Computed values

- In3Se2S2 (C2/m, #12): DFT (LDA) (remark: doubtful: it includes the strain energy of another functional's geometry) formation energy -0.6 eV per atom
- IrRh (R-3m): RPA@r2SCAN formation energy -0.1 eV per atom